compound & symmetry & case & theory & remark & local magnetic moment on the W atom in charge state +1, within its PAW sphere [μ_B] & local magnetic moment on the W atom in charge state 0, within its PAW sphere [μ_B] & local magnetic moment on the W atom in charge state -1, within its PAW sphere [μ_B] \\
\hline
rhombohedral LaAlO3 & R-3c & W on Al's site & DFT-r2SCAN & the spin is unsure & 1.49 & 2.17 & 1.49 \\